Calculated properties

SevenNet-l3i5 (machine-learned potential) gives In<sub>5</sub>As<sub>3</sub>S<sub>2</sub>O (Pmm2) (remark: doubtful: the cell and its end members may not have kept one structure) an enthalpy of mixing ΔH<sub>mix</sub> from the Pmm2 end members In<sub>5</sub>As<sub>3</sub>S<sub>3</sub> and In<sub>5</sub>As<sub>3</sub>O<sub>3</sub> of 2.542 meV/atom.